Computed values

* TiN (100), bare, full inhibitor layer of 1-hexyne (bound by BuCCH → C6H9* + ½ H2), 1.78 nm² cell, 5.6 molecules per nm²: r2SCAN+rVV10 (remark: this method missed its lab check on layers' densities and losses; its electronic state is in doubt; the full layer is unfavourable at 200 °C and 100 Pa) layer-averaged reaction energy per molecule -0.71 eV, re-adsorption reaction energy of the least strongly bound molecule -0.68 eV
* a-SiO₂ (4.1 OH/nm²), full inhibitor layer of trichloro(propyl)silane (bound by Si(nPr)Cl3 + H* → SiC3H7Cl2* + HCl), 1.45 nm² cell, 2.8 molecules per nm²: ωB97M-V//r2SCAN+rVV10 (remark: r2SCAN+rVV10 missed its lab check on layers' densities and losses; one patch of a glass that a learned potential made; the slab has a lower form; this layer may not form) layer-averaged reaction energy per molecule -0.62 eV, re-adsorption reaction energy of the least strongly bound molecule -0.56 eV
* clean copper (111) surface, full inhibitor layer of butylphosphonic acid (bound by BuPO3H2 → PC4H10O3* + ½ H2), 1.48 nm² cell, 5.4 molecules per nm²: rev-vdW-DF2//r2SCAN+rVV10 (remark: r2SCAN+rVV10 missed its lab check on layers' densities and losses) layer-averaged reaction energy per molecule -1.31 eV, re-adsorption reaction energy of the least strongly bound molecule -1.18 eV
* clean ruthenium (0001) surface, full inhibitor layer of butanoic acid (bound by nPrCOOH → C4H7O2* + ½ H2), 1.57 nm² cell, 6.3 molecules per nm²: optB88-vdW//r2SCAN+rVV10 (remark: r2SCAN+rVV10 missed its lab check on layers' densities and losses) layer-averaged reaction energy per molecule -1.65 eV, re-adsorption reaction energy of the least strongly bound molecule -1.48 eV